| formula | symmetry | case | method | remark | result |
|---|---|---|---|---|---|
| fluorite-type CoSi2 | Fm-3m | (110) surface, 11.4 Å film | GGA-PBE | - | electronic density of states near the Fermi level (within about 0.2 eV) 0.477 states/eV per atom |
| SrAl2Si2 | P-3m1 | (11-20) surface, 4.2 Å film | GGA-PBEsol | - | surface energy γ 0.89 J/m2 |
| NaCl-type ScBi | - | - | BLYP | - | volume 29.0 Å³/atom |
| ordered In0.5Ga0.5P0.5As0.5(010) surface | Cm, #8 | 8.1 Å film | HSE06@PBE | - | electron affinity χ 3.73 eV |
| Li4NH | - | slab cut parallel to the (001) plane, about 10 Å thick, with Ag for the outermost Li | GGA-PBEsol | - | calculated bandgap 1.13 eV |
| TiVO4(010) surface | Pc, #7 | 4.6 Å film | GGA-PBE | - | net magnetic moment μ 0.17 μB/atom |
| Ru3Rh4 | C2/m | - | DFT-LDA | - | electronic density of states near the Fermi level (within about 0.2 eV) 1.106 states/eV per atom |
| TaW | P2/m | (010) surface, 6.8 Å film | EAM (force field) | - | surface energy γ 2.26 J/m2 |
| HfSnO4 | Pmn21, #31 | - | GGA-PBE | doubtful: it includes the strain energy of another functional's geometry | E_f -2.54 eV per atom |
| Ge3Si3N8 | Pm | - | PBEsol+D3 | - | E_f -0.83 eV per atom |
| rock-salt CsI(001) surface | - | 7.6 Å film | r²SCAN | doubtful: it includes the strain energy of another functional's geometry | surface energy γ 0.08 J/m2 |
| Ga2AlP2As | P3m1 | neutral Al vacancy, 24-atom cell, from the pure elements | GGA-PBE | doubtful: it includes the strain energy of another functional's geometry | formation energy 3.07 eV |
| SnCuO2 | P4mm, #99 | 2D form, 2 layers | PBE+D3(BJ) | - | ⟨d_NN⟩ 2.025 Å; vertical height h between the lowest and highest atoms 5.893 Å; mean interlayer distance 4.340 Å |
| chalcopyrite CuGaS2(110) surface | - | 7.6 Å film | HSEsol | - | electron affinity χ 3.73 eV |
| Y2HfGeO7 | Cm | (010) surface, 4.6 Å film | GGA-PBEsol | - | calculated bandgap 3.21 eV |
| MgSiO3 | - | slab cut parallel to the (001) plane, about 7 Å thick, with S for the outermost O | HSE06@PBE | - | calculated bandgap 2.87 eV |
| 2H-WSSe | P63mc | sheet, 3 layers | PET-MAD-S 1.6+D3(BJ) (machine-learned potential) | - | cleavage energy E_cl 0.49 J/m2 |
| hexagonal close-packed Ir | - | - | vdW-DF-C09 | doubtful | mean carrier speed at the Fermi energy 5.340 10⁵ m/s |
| ordered InTe0.5Se0.5 | Cm, #8 | 2D form, 2 layers | PBE+D3(BJ) | - | cleavage energy E_cl 0.32 J/m2 |
| ScCoSn | Fmmm | - | revPBE | - | electronic density of states near the Fermi level (within about 0.4 eV) 0.984 states/eV per atom; DOS spin polarization near E_F 9.12 %; max. atomic spin moment m_s 0.139 μ_B |
| ordered NiAl0.75In0.25 | Im-3m, #229 | Sn at the In position, 1 in 4 | r²SCAN | - | unit-cell edge length a 5.874 Å; mean distance between the dopant and its 8 nearest neighbours 2.527 Å; lattice volume change on a per-atom basis 0.006 % |
| Ga2AuBi3(11-20) surface | P6/mmm, #191 | 8.2 Å film | GGA-PBEsol | doubtful | electronic density of states near the Fermi level (within about 0.2 eV) 0.401 states/eV per atom |
| CuAl2-type Zr2Ni | - | - | GGA-PBE | - | electronic density of states near the Fermi level (within about 0.4 eV) 1.177 states/eV per atom |
| ordered ZnS0.25Se0.25Te0.5 | P-42m, #111 | neutral Se vacancy, 32-atom cell | r²SCAN | - | mean outward displacement of first-shell atoms from the defect site 0.004 Å; maximum host-atom displacement 0.738 Å |